BaMgCuAs2 in I-4m2, (100) surface, 8.4 Å film / PBEsol / electronic density of states near the Fermi level (within about 0.2 eV) 0.274 states/eV per atom
RuCo$_6$ in R$\bar{3}$, rhombohedral, (10$\bar{1}$1) surface plane, 12.4-Å-thick slab / GAM / electronic density of states near the Fermi level (within about 0.2 eV) 1.149 states/eV per atom / spin polarization P close to the Fermi level -72.98 % / largest atomic spin magnetic moment 2.026 μ_B
SrCuGe in I4$_1$md, tetragonal, (110) surface plane, 12.1-Å-thick slab / r²SCAN / electronic density of states near the Fermi level (within about 0.2 eV) 0.589 states/eV per atom
TiSi (titanium monosilicide) in Cmmm, orthorhombic / rVV10 / electronic density of states near the Fermi level (within about 0.2 eV) 0.579 states/eV per atom / average electron speed at the Fermi level 4.090 10⁵ m/s
Y$_3$AgAl$_3$Ge$_2$ in P$\bar{6}$2m, hexagonal, (10$\bar{1}$0) surface plane, 6.0-Å-thick slab / r²SCAN / electronic density of states near the Fermi level (within about 0.2 eV) 0.246 states/eV per atom
IrNiSn$_4$ in P4/mmm, tetragonal / vdW-DF-C09 / electronic density of states near the Fermi level (within about 0.2 eV) 0.346 states/eV per atom
FeSn$_4$ in P4/mcc, tetragonal, (101) surface plane, 4.2-Å-thick slab / HSE06 / electronic density of states near the Fermi level (within about 0.2 eV) 0.369 states/eV per atom / spin polarization P close to the Fermi level 9.27 % / largest atomic spin magnetic moment 2.789 μ_B
GdFe$_2$B$_2$ in I4/mmm, tetragonal / PBEsol+SOC / electronic density of states near the Fermi level (within about 0.2 eV) 0.838 states/eV per atom / largest atomic spin magnetic moment 6.761 μ_B / magnitude of the largest atomic orbital magnetic moment 0.030 μ_B
ZrCoGe in P4/nmm, tetragonal, (100) surface plane, 5.7-Å-thick slab / r²SCAN / electronic density of states near the Fermi level (within about 0.2 eV) 0.632 states/eV per atom
CaTi2Ga4 in I4/mmm / LDA / electronic density of states near the Fermi level (within about 0.2 eV) 0.852 states/eV per atom
TaRh$_2$Al in P4/mmm, tetragonal, (110) surface plane, 4.1-Å-thick slab / LDA / electronic density of states near the Fermi level (within about 0.2 eV) 0.701 states/eV per atom
HfPt7 in I4/mmm / r2SCAN+SOC / electronic density of states near the Fermi level (within about 0.2 eV) 0.827 states/eV per atom
TiTaCN in R3m, rhombohedral, (11$\bar{2}$0) surface plane, 9.2-Å-thick slab / r²SCAN (remark: doubtful) / electronic density of states near the Fermi level (within about 0.2 eV) 0.289 states/eV per atom
Sr2PtSn6 in P-3m1 / r2SCAN+SOC / electronic density of states near the Fermi level (within about 0.2 eV) 0.424 states/eV per atom
Zr$_3$RuO in Cmcm, orthorhombic / r²SCAN / electronic density of states near the Fermi level (within about 0.2 eV) 0.513 states/eV per atom / Hill shear modulus 69.62 GPa / Young's modulus E in the Hill approximation 183.3 GPa / ν$_{VRH}$ 0.317 / longitudinal acoustic velocity (polycrystalline average) 5.795 km s⁻¹ / polycrystalline transverse sound velocity 3.002 km s⁻¹
La3Ga2Ge4 in C2/m / r²SCAN / electronic density of states near the Fermi level (within about 0.2 eV) 0.387 states/eV per atom
dhcp iron monohydride in P6$_3$/mmc, hexagonal, (11$\bar{2}$0) surface plane, 5.2-Å-thick slab / PBEsol / electronic density of states near the Fermi level (within about 0.2 eV) 0.642 states/eV per atom / spin polarization P close to the Fermi level -62.83 % / largest atomic spin magnetic moment 2.469 μ_B
MgRh$_5$Zn$_4$ in P4/mmm, tetragonal, (110) surface plane, 6.4-Å-thick slab / HISS / electronic density of states near the Fermi level (within about 0.2 eV) 0.485 states/eV per atom
Hf$_3$MoRu$_2$, thin film exposing the (110) face, t ≈ 11 Å, outermost Ru atoms replaced with Ir / r²SCAN / electronic density of states near the Fermi level (within about 0.2 eV) 0.838 states/eV per atom
Cu8GaAl2 in P-1, (100) surface, 10.6 Å film / r²SCAN / electronic density of states near the Fermi level (within about 0.2 eV) 0.322 states/eV per atom
V$_2$MoCr in Fm$\bar{3}$m, cubic, (110) surface plane, 10.5-Å-thick slab / PBEsol / electronic density of states near the Fermi level (within about 0.2 eV) 1.003 states/eV per atom
Hf$_5$N$_4$ in I4/m, tetragonal, (100) surface plane, 7.1-Å-thick slab / BLYP / electronic density of states near the Fermi level (within about 0.2 eV) 0.488 states/eV per atom
GaAl3N3As in P3m1 / r²SCAN / electronic density of states near the Fermi level (within about 0.2 eV) 0.085 states/eV per atom
SrCa2Ir in Cmcm, (001) surface, 18.4 Å film / HSE06 / electronic density of states near the Fermi level (within about 0.2 eV) 0.407 states/eV per atom